Calculated properties

Within r2SCAN+rVV10//rev-vdW-DF2, the reaction CH2CHCHC* → CHCHCHC* + H* on Ru/Si-terminated CsCl-type RuSi(110) (remark: not checked against measurements) is found to have a reaction energy with each species adsorbed separately of 0.37 eV. Within optB88-vdW//rev-vdW-DF2, the bond scission of adsorbed CH3CH(CH3)OH that gives CH3CH(CH3)O* and H* on iridium (111) (remark: not checked against measurements) is found to have a reaction energy with each species adsorbed separately of 0.05 eV. Within HSE06-D3(BJ)//r2SCAN+rVV10, the reaction O-H* + BCl3 → O-BCl2* + HCl (first ligand exchange) on amorphous InGaZnO4 surface with 6.9 OH groups per square nanometer (1.16 nm² supercell) (remark: not checked against measurements; one patch of a glass that a learned potential made; other bonds change too) is found to have a ΔE from infinitely separated reactants to infinitely separated products of -1.07 eV. Within rev-vdW-DF2, the reaction HCOOH* + O* → HCOO* + OH* on Ru(0001) precovered with 11.8 O per nm² (1.02 nm² cell) (remark: not checked against measurements) is found to have a reaction energy with each species adsorbed separately of -0.11 eV. Within r2SCAN+rVV10, the reaction O-[C3H9Si]* + MoCl5 → O-MoCl4* + [C3H9Si]Cl at a full inhibitor layer of (dimethylamino)trimethylsilane (bound by SiMe3(NMe2) + H* → SiC3H9* + C2H7N; 2.8 per nm²), less one molecule per cell, on Cu2O(100) with 5.6 bridging OH per 100 Å² (model for the native oxide on copper) (1.43 nm² supercell) (remark: not checked against measurements; other bonds change too) is found to have a ΔEr for forming the adsorbed products from the non-interacting reactants of -1.48 eV and an overall energy change of reaction from isolated reactants to isolated products of -0.80 eV. Within optB88-vdW//rev-vdW-DF2, CH2NH* dissociation into CH2* and NH* on the N/Ti-terminated TiN(100) surface (remark: not checked against measurements) is found to have a reaction energy with each species adsorbed separately of 1.11 eV. The reaction Mo(CO)6 → Mo(CO)5* + CO (neutral ligand's displacement) on hydroxylated monoclinic HfO2(-111) with 2.3×10¹⁴ cm⁻² terminal and 2.3×10¹⁴ cm⁻² bridging OH groups (1.31 nm² surface cell) was studied in r2SCAN+rVV10 (remark: not checked against measurements), where its reaction energy after desorption of the gaseous product, relative to the separated reactants equals -0.13 eV, its product-complex energy relative to the separated reactants (products adsorbed, not yet desorbed) equals -0.59 eV and its product desorption energy equals 0.46 eV. The reaction H* + H* → H2(g) (recombinative desorption) at the two atoms of one dimer (Si-H and Si-H) on otherwise clean Si(001)-2×1 with one Sn atom replacing the atom at the nearest equivalent top site not bonded to the site (2.36 nm² surface cell) was studied in RPBE//r2SCAN+rVV10 (remark: not checked against measurements), where its overall reaction energy, products separated equals 1.62 eV, its ΔE(ads. products), pre-desorption reaction energy equals 1.64 eV and its product desorption energy equals -0.02 eV. The etch step (*Si)SiH(OH)2 → *SiH + Si(OH)2(g) (Si(OH)2 leaving) on Si(111):H with one H per top Si (1.15 nm² surface cell) was studied in r2SCAN+rVV10 (remark: this method missed its lab check on desorption), where its ΔE_rxn including desorption of the products equals 1.78 eV and its E_des of the gaseous product equals 0.20 eV. the reaction Ta(NH3)Cp(CO)2* → Ta(NH3)Cp(CO)* + CO* on N-terminated ε-TaN(10-11) was studied in optB88-vdW//rev-vdW-DF2 (remark: this method puts whole depositions too far uphill; a bond is so stretched that an adsorbate may be little more than its pieces; a pose with a barely broken bond is lower), where its reaction energy with each species adsorbed separately equals -0.27 eV. Within RPBE//rev-vdW-DF2, *Ti(C2H5)F3 → *TiF3 + *C2H5 on the Al-terminated (110) facet of Al3Ti (remark: this method puts whole depositions too far uphill) is found to have a reaction energy with each species adsorbed separately of 0.37 eV. Within optB88-vdW//rev-vdW-DF2, *SiCl2CH3 → *SiClCH3 + *Cl on NbSi2(10-12) (Si-terminated) (remark: not checked against measurements) is found to have a reaction energy with each species adsorbed separately of -0.30 eV.